DFT results

- BaSr2In2O6 (barium strontium indium oxide) in I4/mmm: r²SCAN + spin-orbit coupling valence-band spin splitting Δ_v 0.00 meV, α (VB spin splitting) 0.00 eV Å, spin splitting of the conduction band 0.00 meV, k-linear conduction-band spin-splitting coefficient 0.00 eV Å
- LiYHf2N4 (lithium yttrium hafnium nitride) in Cmcm: r²SCAN + spin-orbit coupling valence-band spin splitting Δ_v 0.00 meV, α (VB spin splitting) 0.00 eV Å, spin splitting of the conduction band 0.00 meV, k-linear conduction-band spin-splitting coefficient 0.00 eV Å
- Rb2AgAlH6 (rubidium silver aluminum hydride) in I4/mmm: r²SCAN + spin-orbit coupling valence-band spin splitting Δ_v 0.00 meV, α (VB spin splitting) 0.00 eV Å, spin splitting of the conduction band 0.00 meV, k-linear conduction-band spin-splitting coefficient 0.00 eV Å
- ZrF4 (zirconium fluoride) in I4_1/amd: r²SCAN + spin-orbit coupling valence-band spin splitting Δ_v 0.00 meV, α (VB spin splitting) 0.00 eV Å, spin splitting of the conduction band 0.00 meV, k-linear conduction-band spin-splitting coefficient 0.00 eV Å
- Ba2AlH7 in C2/c: r²SCAN + spin-orbit coupling valence-band spin splitting Δ_v 0.00 meV, α (VB spin splitting) 0.00 eV Å, spin splitting of the conduction band 0.00 meV, k-linear conduction-band spin-splitting coefficient 0.00 eV Å
- Cs2K5O2Br3 in I4/mmm: r²SCAN + spin-orbit coupling valence-band spin splitting Δ_v 0.00 meV, α (VB spin splitting) 0.00 eV Å, spin splitting of the conduction band 0.00 meV, k-linear conduction-band spin-splitting coefficient 0.00 eV Å
- Li2AgAlF6 (lithium silver aluminum fluoride) in R3: r²SCAN + spin-orbit coupling valence-band spin splitting Δ_v 14 meV, α (VB spin splitting) 0.07 eV Å, spin splitting of the conduction band 0.00 meV
- RbNaSb2O4 in C2: r²SCAN + spin-orbit coupling valence-band spin splitting Δ_v 0.00 meV, spin splitting of the conduction band 10 meV
- Sr4Sn2Se9 (strontium tin selenide) in Pbam: r²SCAN + spin-orbit coupling valence-band spin splitting Δ_v 0.00 meV, α (VB spin splitting) 0.00 eV Å, spin splitting of the conduction band 0.00 meV, k-linear conduction-band spin-splitting coefficient 0.00 eV Å
- BaMg2As2 in Pnma: r²SCAN + spin-orbit coupling valence-band spin splitting Δ_v 0.00 meV, α (VB spin splitting) 0.00 eV Å, spin splitting of the conduction band 0.00 meV, k-linear conduction-band spin-splitting coefficient 0.00 eV Å
- KGa2Cl7 in Pna21: r²SCAN + spin-orbit coupling valence-band spin splitting Δ_v 0.00 meV, spin splitting of the conduction band 0.00 meV
- AgBS2 in C2/c: r²SCAN + spin-orbit coupling valence-band spin splitting Δ_v 0.00 meV, α (VB spin splitting) 0.00 eV Å, spin splitting of the conduction band 0.00 meV, k-linear conduction-band spin-splitting coefficient 0.00 eV Å